Crystal, Case, Theory, Remark, Γ-valley energy relative to the conduction band minimum in the undoped host [eV], Γ-valley energy relative to the conduction band edge (doped minus undoped) [eV], Γ→M conduction valley energy at fraction 0.94 relative to the conduction band edge (undoped host) [eV], Change on doping of the conduction-band valley energy at 0.94 from Γ to M relative to EC [eV]
GaAlAs2 (P-4m2) doped with cadmium to 6.8×10²⁰ cm⁻³ (6.25% of the gallium sites), "ordered alloy, periodic array of neutral dopants, at the undoped r2SCAN lattice, no spin-orbit coupling", TASK on r²SCAN geometries, not checked against measurements, 0.160, 0.044, 0.352, 0.006